DFT results

Within r2SCAN, rhombohedral Am2Zr7O16 [R-3] is found to have a mean Bader basin volume V_Bader of Am of 19.8 Å³, a mean Bader basin volume V_Bader of Zr of 10.1 Å³ and a mean Bader basin volume V_Bader of O of 13.0 Å³. La2NiCu3Sb4 [P-4m2] was studied in r2SCAN, where its ωp equals 4.39 eV, its rms band velocity at the Fermi level equals 8.51 ×10⁵ m/s, its λ × ρ0 equals 24.0 ×10⁻¹⁶ Ω m², its minimum plasma frequency equals 1.77 eV, its largest intraband plasma frequency equals 5.23 eV and its ρλ product along the best axis equals 17.7 ×10⁻¹⁶ Ω m².